Simulation summary

formula; space group; functional; result; expt.
chalcopyrite-type SnZnSb2; -; r2SCAN+rVV10; "density 5.72 g/cm³; energy above competing phases -41 meV/atom; cohesive energy 2.77 eV/atom"; density 5.752 g/cm³ (chalcopyrite, X-ray)
CsHBr2; I4/mcm, tetragonal; r2SCAN+rVV10; "density 3.66 g/cm³; energy above competing phases -5 meV/atom; cohesive energy 2.71 eV/atom"; -
RhLu3O6; R3, rhombohedral; r2SCAN+rVV10; "density 9.50 g/cm³; energy above competing phases 100 meV/atom; cohesive energy 6.76 eV/atom"; -
In2Ca4Te5; P-3m1, trigonal; r²SCAN; "density 4.75 g/cm³; energy above competing phases 42 meV/atom; cohesive energy 3.67 eV/atom"; -
G-phase Co16Hf6Si7; -; r²SCAN; "density 10.17 g/cm³; energy above competing phases -64 meV/atom; cohesive energy 5.66 eV/atom; states at Fermi level 0.39 per eV per atom"; -
EuNa4Si2S6; C2/m, monoclinic; GGA-PBE; "density 2.76 g/cm³; energy above competing phases -4 meV/atom; cohesive energy 3.79 eV/atom"; EuNa4Si2S6 (monoclinic): density 2.823 g/cm³ (single crystal, X-ray density)
BiCsSI2; P21/m, monoclinic; r²SCAN; "density 4.95 g/cm³; energy above competing phases 79 meV/atom; cohesive energy 2.63 eV/atom"; -
U2BC; C2/m, monoclinic; r²SCAN; "density 14.93 g/cm³; energy above competing phases 67 meV/atom; cohesive energy 6.52 eV/atom; states at Fermi level 1.16 per eV per atom"; -